At the PBEsol level, antisite disorder in CoSi (P213) (long-range order parameter 0.90, where 1 is ordered and 0 random, begun with parallel moments) shows a closest Co···Co contact of 2.33 Å, a smallest separation between any cobalt atom and its nearest silicon neighbour of 2.17 Å and a closest Si···Si contact of 2.34 Å.